First-principles data

ordered Ge0.5Si0.5O2 (P2_1, No. 4) (+3% biaxial strain in (001), no Poisson relaxation) was studied in DFT-LDA, where its effective mass of electrons equals 0.55 m0.
AlF3 (aluminum fluoride) (Pm-3m, No. 221) was studied in DFT (PBEsol), where its effective mass of electrons equals 0.56 m0.
rutile-type CaBr2 ([110] axis strained uniaxially by +2%) was studied in DFT (PBE), where its effective mass of electrons equals 0.59 m0.
ordered SnHf0.5Zr0.5O3 (Fm-3m, No. 225) was studied in DFT (PBEsol), where its effective mass of electrons equals 0.24 m0.
ordered AlSe0.75S0.25 (P3m1, No. 156) (at the lattice parameters of Ga4Se3S) was studied in r2SCAN+D3(BJ), where its effective mass of electrons equals 0.57 m0.
Within PBE+D3(BJ), ordered Cd0.5Hg0.5BrI (P-4m2, No. 115) is found to have an effective mass of electrons of 0.26 m0.
AgAlTe2 (I-42d) (+1.6% biaxial strain in the (001) plane, other dimensions held) was studied in r2SCAN meta-GGA, where its effective mass of electrons equals 0.13 m0.
Within rev-vdW-DF2, YGaAl4N6 (yttrium gallium aluminum nitride) (Cm, No. 8) (-0.5% biaxial strain parallel to (001)) is found to have an effective mass of electrons of 0.31 m0.
PbMgI4 (lead magnesium iodide) (R-3m, No. 166) was studied in r2SCAN meta-GGA, where its effective mass of electrons equals 0.74 m0.
A free-standing 2D crystal of SnPtS4 (tin platinum sulfide) (+2% uniaxial strain along the shortest lattice vector) was studied in DFT (PBEsol), where its effective mass of electrons equals 0.52 m0.
Within rSCAN, Ti2Si3C5 (R3m) (remark: doubtful) is found to have an effective mass of electrons of 0.76 m0.
Y2Sc2InN5 (yttrium scandium indium nitride) (R3m, No. 160) was studied in DFT (PBEsol), where its effective mass of electrons equals 0.33 m0.
Within GLLB-SC, SnSi4 (Cm) (-0.5% biaxial strain in the (010) plane) (remark: doubtful: the k-points may have missed a band edge, or a crossing of bands) is found to have an effective mass of electrons of 0.28 m0.
Within PBE+D3, K2SeBr6 (Fm-3m) (+2% uniaxial strain along [111], other dimensions held) (remark: doubtful) is found to have an effective mass of electrons of 0.37 m0.
ordered In0.5Ga0.5N (P3m1, No. 156) (-1.5% biaxial strain parallel to (11-20)) was studied in r2SCAN meta-GGA, where its effective mass of electrons equals 0.09 m0.
ordered AlP0.5As0.5 (P3m1, No. 156) (shear strain of +3.6% between the [0001] and [1-100] directions) was studied in PBEsol+D3(BJ)-ATM (remark: doubtful), where its effective mass of electrons equals 0.35 m0.